formula	symmetry	case	theory	remark	result	experimental value
Mg<sub>2</sub>NiAu<sub>4</sub>	I4/mmm	-	r2SCAN meta-GGA	-	density 12.26 g/cm³; average nearest-neighbor distance 2.773 angstrom; cell parameter a 5.577 angstrom; c-axis lattice parameter 7.797 angstrom; mean bond length between the Ni site and its 12 nearest neighbours 2.778 angstrom	-
orthorhombic Ca4Co2NiPtN4	Fmmm, #69	-	r2SCAN meta-GGA	-	density 5.412 g/cm³; average nearest-neighbor distance 2.012 angstrom; cell parameter a 6.972 angstrom; cell parameter along the b axis 7.308 angstrom; c-axis lattice parameter 14.16 angstrom; average distance between Ni and its 2 nearest neighbours 1.730 angstrom	-
ErCoSi	P4/nmm	-	DFT (PBEsol)	-	density 8.460 g/cm³; average nearest-neighbor distance 2.499 angstrom; cell parameter a 3.887 angstrom; c-axis lattice parameter 6.605 angstrom; mean bond length between the Er site and its 8 nearest neighbours 2.896 angstrom	-
AuPt	P-6m2	-	r2SCAN meta-GGA	-	density 16.14 g/cm³; average nearest-neighbor distance 2.707 angstrom; cell parameter a 4.148 angstrom; c-axis lattice parameter 2.707 angstrom; mean bond length between the Pt site and its 8 nearest neighbours 2.740 angstrom	-
Ba2CrNbSO5	I4mm	-	r2SCAN meta-GGA	not the ground state	density 5.978 g/cm³; average nearest-neighbor distance 2.198 angstrom; cell parameter a 5.755 angstrom; c-axis lattice parameter 8.918 angstrom; average distance between O and its 2 nearest neighbours 2.046 angstrom; average distance between S and its 2 nearest neighbours 2.401 angstrom	-
spinel Ni<sub>2</sub>GeO<sub>4</sub>	-	-2% (001) biaxial strain	HSE06 hybrid DFT	-	density 6.184 g/cm³; average nearest-neighbor distance 1.842 angstrom; shortest bond length from Ni to its first coordination sphere 2.028 angstrom; maximum distance from Ni to its first-shell neighbors 2.079 angstrom; strain component in the direction normal to (001) 1.925 %	-
LuIn<sub>2</sub>S<sub>4</sub>	Imma	-	r2SCAN meta-GGA	-	density 5.154 g/cm³; average nearest-neighbor distance 2.602 angstrom; cell parameter a 7.704 angstrom; cell parameter along the b axis 7.987 angstrom; c-axis lattice parameter 11.16 angstrom; average distance between Lu and its 6 nearest neighbours 2.697 angstrom	-
AlP	P-6m2	-	r2SCAN meta-GGA	-	density 2.894 g/cm³; average nearest-neighbor distance 2.553 angstrom; cell parameter a 3.562 angstrom; c-axis lattice parameter 3.027 angstrom; shortest Al–X distance (X any atom) 2.553 angstrom	AlP (cubic, F-43m): density = 2.4 g/cm³ (300 K)